First-principles data

Within transition-state theory on r²SCAN+rVV10 (no better than guessing on published processes), the initial uptake of MoCl5 after the inhibitor trimethoxy(propyl)silane (100 Pa; a layer with a one-molecule gap in each cell wherever it stays) on clean Ru(0001) compared with amorphous SiO2 with an OH density of 4.1 nm⁻² (partial pressure of the precursor: 10 Pa) (remark: this method missed its lab check on sticking probabilities; first steps on ideal surfaces, not a film's selectivity; one patch of a glass that a learned potential made; the slab has a lower form; this approach missed its lab check on selectivity; uptake on Ru(0001) may be too high; uptake on SiO2 may be too low) is found to have a log10 of the uptake rate on Ru(0001) over that on SiO2 (250 °C) of 1.0, a log10 of the uptake rate on Ru(0001) over that on SiO2 (400 °C) of 1.8 and a log10 of the uptake rate on Ru(0001) over that on SiO2 (550 °C) of 2.2.